With transition-state theory on r²SCAN-D4//PBE0-D3(BJ), we obtain for the gas-phase reaction TeH(NHtBu) → Te + tBuNH2 (remark: not checked against measurements; the products need a change of spin) a base-10 logarithm of the high-pressure limiting rate constant (in s⁻¹) at 200 °C of -1.4, a base-10 logarithm of the high-pressure limiting rate constant (in s⁻¹) at 300 °C of 1.2 and a base-10 logarithm of the high-pressure limiting rate constant (in s⁻¹) at 400 °C of 3.0.
Calculations on gaseous [AlH3]2 (name: aluminium trihydride dimer) with CCSD(T)//ωB97X-D3(BJ) yield a vertical IE of 11.29 eV and an adiabatic ionization energy (AIE) of 9.75 eV.
With ωB97X-D3(BJ), we obtain for gaseous Hacac⁻ (doublet, anion of: acetylacetone (enol)) (remark: more diffuse functions might bind the anion more; the ion is at best metastable) a Hirshfeld group charge of each CH3 of -0.07 e, a lowest Hirshfeld net atomic charge for carbon with no bonded hydrogen neighbour of -0.06 e, a most positive Hirshfeld partial charge on any carbon atom not bound to hydrogen of -0.05 e, a net Hirshfeld charge on the OH fragment of -0.16 e, a net Hirshfeld charge on the CH fragment of -0.18 e and a Hirshfeld charge of the O atom with no attached H of -0.40 e.
With r²SCAN+rVV10 on rescaled rev-vdW-DF2 geometries, we obtain for near-surface diffusion of O deeper into Al/Sc-terminated Al3Sc(111) (1.1 O/nm², most stable site at depth ≤ 2.15 Å → most stable site at 2.15–4.3 Å depth) (remark: not checked against measurements) a ZPE-uncorrected overall barrier of 0.43 eV.
Calculations on a Zn atom (bonded to 4 O; 3.23 Å from the defect) at an O vacancy holding one H (charge +1; as H on metal; the missing O was bonded to 2 In and 2 Ga; nearest metals Ga at 1.8 Å, Ga at 2.1 Å, In at 2.5 Å, In at 2.5 Å and Zn at 3.2 Å) in amorphous In-Ga-Zn oxide (In:Ga:Zn = 4:2:3) with LAK on r²SCAN geometries (remark: such values missed their lab check; a learned potential made the glass; the sign means little, as η is near 1) yield a ⁶⁷Zn quadrupole coupling constant (C_Q) of -32.1 MHz.
With HSE06 hybrid DFT, we obtain for an Ag interstitial (Ag_i) in ferroelectric orthorhombic HfO2 a d_min(Ag–O), q = +3 of 1.92 Å, a d_min(Ag–O), q = +2 of 1.99 Å, a d_min(Ag–O), q = +1 of 2.09 Å and a d_min(Ag–O), q = -1 of 2.27 Å.
With PBE0-D3(BJ)//ωB97X-D3(BJ), we obtain for the gas-phase dissociative ionization e⁻ + CoBr(CO)3 → CoBr(CO)2⁺ + CO + 2 e⁻ (remark: not checked against measurements; a ground state's spin is unsure) a thermochemical threshold at 0 K of 9.58 eV.
With scalar-relativistic MP2, we obtain for a free pair of neutral sodium and molybdenum atoms (lowest-lying state found, measured from the free-atom dissociation limit) (remark: not checked against measurements) an interaction energy at a separation of 1.2 Å of 38.91 eV, an interaction energy at a separation of 1.3 Å of 26.47 eV, an interaction energy at a separation of 1.4 Å of 18.17 eV, an interaction energy at a separation of 1.5 Å of 12.72 eV and an interaction energy at a separation of 1.6 Å of 8.894 eV.
With r²SCAN+rVV10, we obtain for the (110) surface of rutile (P42/mnm) TiO2 (with water at a chemical potential of -1.0 eV from a free molecule's energy at 0 K, lowest termination found) (remark: not checked against measurements) a water coverage of 5.2 H2O per nm².
Calculations on the reaction cyclo[CH(SiI3)CHCHCHCH]* → cyclo[CH(SiI2)CHCHCHCH]* + I* on Si-terminated hexagonal MoSi2(10-11) with harmonic transition-state theory on r²SCAN+rVV10//rev-vdW-DF2 (remark: the same calculation in rev-vdW-DF2 missed its lab check on barriers; the surface itself rearranges) yield a lg(k_rev/s⁻¹) at 300 °C, site-normalised, unit coverages of -4.0.
With transition-state theory with Eckart tunneling on ωB97M-V//ωB97X-D3(BJ), we obtain for the gas-phase reaction HfCp2Cl2 + cyclo[OSiH2OSiH2OSiH2] → Hf(OSiH2OSiH2OSiH2Cl)Cp2Cl (second reactant: a molecular model of a siloxane ring of three Si; surface modeled: silica) (remark: not checked against measurements) a log10(k_∞/k_coll) at 100 °C of -19.3, a log10(k_∞/k_coll) at 200 °C of -16.6, a log10(k_∞/k_coll) at 300 °C of -14.9 and a log10(k_∞/k_coll) at 400 °C of -13.6.
With r²SCAN+rVV10, we obtain for Co_3 cluster on 1L-WSe2 (unreacted with the surface) (remark: this method missed its lab check; rests on an intact structure that is metastable against reacting with the surface) an energy of the heaped or upright form less the flat-lying form of -0.73 eV.
Calculations on HfCl4 adsorbed on a full inhibitor layer of 3-hexyne (bound by hexyne → C6H9* + H*; 2.6 per nm²), less one molecule per cell, on bare C54-TiSi2(001) (1.57 nm² cell) with r²SCAN+rVV10 (remark: the slab has a lower form) yield a shortest chlorine–titanium distance, from the molecule to the surface of 2.42 Å, a shortest hafnium–silicon distance, from the molecule to the surface of 2.73 Å, a precursor Hf height relative to the top of the undisturbed layer (highest heavy atom) of -1.2 Å and a Bader net charge of the adsorbate of -0.62 e.
With PBEsol on HSE06 geometries, we obtain for Mn incorporated on the In sublattice (MnIn) in bixbyite In2O3 (space group #206) (charge 0, spin 2, on the In site with 6 O at a mean 2.19 Å, about C2 symmetry, nucleus: In with 6 O at 2.14 to 2.25 Å, 3.39 Å from the atom with the most spin, mean of 2 alike) a ¹¹⁵In nuclear quadrupole coupling constant of -124 MHz and a spin-up minus spin-down electron count in the atom's Voronoi cell of 0.005 electrons.
Calculations on a surface Ta atom (bonded to 5 N, and to Cl of the adsorbate; 0.5 Å below the adsorbate-free surface's top heavy atom) beside reacted HCl (split into Cl (on Ta) and H (on Ta)) on distorted cubic TaN(100) without adsorbates (surface concentration Γ = 0.65 nm⁻²) with r²SCAN+rVV10 (remark: the thin slab distorts; the surface is metastable, as it has a lower form; other products may be lower) yield a minimum Ta–N bond length of 2.12 Å, a largest bond length d(Ta–N) of 2.31 Å and a bond length between surface Ta and adsorbate Cl of 2.39 Å.
With PBEsol ΔSCF on r²SCAN+rVV10 geometries, we obtain for a C atom (bonded to 3 H and C) of intact adsorbed BuSH on bare Ir(111) surface (surface concentration Γ = 0.98 nm⁻²) (remark: its lab check passed, but had no case like this) a C 1s core-level binding energy (CLBE, Fermi-level reference, aligned to one measured peak) of 284.14 eV.
Calculations on polar orthorhombic (Pca21) Hf0.5Zr0.5O2 with Sm on 12.5% of the cation sites and compensating vacancies on 3.12% of the O sites (stress-free, one quasi-random Hf14Zr14Sm4O62 cell, single domain, axis 1 the long one and 3 along the polarization as counted from fluorite) with DFT-LDA (remark: not checked against measurements; the polar phase is strongly distorted) yield a piezoelectric modulus d31 of 4.6 pm/V, a piezoelectric modulus d32 of -3.2 pm/V, a piezoelectric modulus d15 of 5.3 pm/V and a piezoelectric modulus d24 of 19.2 pm/V.
With HSE06 hybrid DFT, we obtain for a single Ti atom adsorbed on the S side of free-standing 2H Janus MoSSe monolayer (remark: such sites, shapes and spins missed their lab check) a Ti height above the top atomic layer in charge state +1 of 1.50 Å, a net atomic charge of Ti from Bader analysis, charge state +1 of 1.30 e, a total spin magnetisation (q = 0) of 0.0 Bohr magnetons, a shortest Ti–S bond length, charge state 0 of 2.12 Å and a net atomic charge of Ti from Bader analysis, charge state 0 of 1.47 e.
With B3LYP-D4/C-PCM with no outer waters, we obtain for [Au(NH3)(OH)(H2O)2]²⁺ dissolved in water (four-coordinate square planar, total spin 0) a length of the Au–ammine bond of 2.011 Å, an Au–O distance to the hydroxido ligand of 1.945 Å, a shortest gold–water bond length of 2.060 Å and a longest Au–OH2 bond length of 2.077 Å.
With LAK on r²SCAN geometries, we obtain for an O atom (bonded to 2 In and 1 Ga; 3.22 Å from the defect) at an O vacancy (charge +2; the missing O was bonded to 2 In and 1 Ga; nearest metals In at 2.5 Å, In at 2.6 Å, Ga at 2.6 Å, Ga at 3.2 Å and Zn at 3.2 Å) in a-InGaZnO4 (cooling rate 3 K/ps) (remark: such values missed their lab check; a learned potential made the glass) a ¹⁷O quadrupole coupling C_Q (eQV_zz/h) of 4.57 MHz.
Calculations on the reaction Al(N(CH3)2)(Cp)* → Al(Cp)* + N(CH3)2* on Al-terminated RuAl(100) with optB88-vdW//rev-vdW-DF2 (remark: the same calculation in rev-vdW-DF2 missed its lab check) yield an E_a from the adsorbed reactant of 1.01 eV.
With r2SCAN meta-GGA, we obtain for a Zn atom (bonded to 4 O; 3.30 Å from the defect) at interstitial H (charge -1; as H on metal; nearest metals Ga at 1.6 Å, Zn at 2.1 Å, In at 3.1 Å, Zn at 3.2 Å and In at 3.3 Å) in amorphous indium gallium zinc oxide with an atomic ratio of In:Ga:Zn = 3:1:2 (remark: not checked against measurements; a learned potential made the glass; usually not the lowest form at this charge; includes a lasting rearrangement of the glass; without the cell's charged background, about 0.2 eV higher per unit of positive charge; with the core hole its sign may differ) an initial-state Zn 1s binding energy relative to the average for zinc in the defect-free film of -0.59 eV and an initial-state ΔBE(Zn 1s) vs. the same atom without the defect of 0.04 eV.
Calculations on gaseous Ni(CH3O)Cl with ωB97X-D3(BJ) yield a permanent electric dipole moment (μ) of 3.22 D.
With r2SCAN meta-GGA, we obtain for an O atom (bonded to 3 Ga and 1 Zn; to 2 Ga and 1 Zn without the defect; 2.50 Å from the defect) at interstitial H (charge -1; as H on metal; nearest metals Ga at 1.7 Å, Ga at 2.0 Å, Ga at 2.5 Å, Zn at 2.9 Å and Ga at 3.1 Å) in amorphous gallium zinc oxide with an atomic Ga:Zn ratio of 5:1 (remark: not checked against measurements; a learned potential made the glass; usually not the lowest form at this charge; without the cell's charged background, about 0.2 eV higher per unit of positive charge; with the core hole its sign may differ) an initial-state O 1s binding energy relative to the average for oxygen in the defect-free film of -0.30 eV and an initial-state ΔBE(O 1s) vs. the same atom without the defect of -0.43 eV.